DFT results

Compound	Space group	experiment	Method	Result
orthorhombic Sb2Se3	No. 62	band gap = 1.2 eV (orthorhombic, 0 K, approximate)	HSE06@PBE	calculated energy gap 1.3 eV
ordered TaW0.5Mo0.5P2	No. 8	-	PBEsol	DOS near EF (about ±0.4 eV) 0.400 states/eV per atom